Sn4Si3Ge5 (space group Cm)
functional: GFN1-xTB (tight binding)
volume per atom: 26.1 Å³ per atom

Ni₃Te₂ (space group P2₁/m, no. 11)
functional: LDA
remark: doubtful: it includes the strain energy of another functional's geometry
formation enthalpy: -0.07 eV/atom

Cd5Se2Te3 (space group Cm), Bi substituting for Te (site 1 of 3), 1 in 9
functional: LDA
remark: doubtful: the moment doesn't fit the electron count, so bands are partly filled on this k-mesh
calculated energy of the lowest unoccupied state relative to the highest occupied state: 0.000 eV

RhCo (112̄0) (space group R3̄m, no. 166), 5.2 Å thick layer
functional: PBEsol
average nearest-neighbor distance: 2.447 Å
film thickness t from the outermost nuclear positions: 3.847 Å
separation of the closest pair of atoms: 2.413 Å

CuPt-ordered GaAlAs₂, Si_Ga center, substitution level 1/7
functional: SevenNet-l3i5 (machine-learned potential)
energy of substitution: 0.84 eV

Li₂PtGa (110) (space group F4̄3m, no. 216), 8.5 Å thick layer
functional: PBEsol
work function Φ: 3.90 eV

RhGe (space group Pnma), (001) surface, 6.5 Å film
functional: PBE
work function Φ: 4.64 eV

ferroelectric LiNbO3 (space group R3c), neutral Li vacancy, 40-atom cell
functional: PBE
calculated max. energy gap near E_F: 3.176 eV
calculated energy of the lowest unoccupied state relative to the highest occupied state: 0.000 eV
lab value: undoped LiNbO3 (R3c): optical gap = 3.8 eV (single crystal, onset of fundamental absorption, approximate)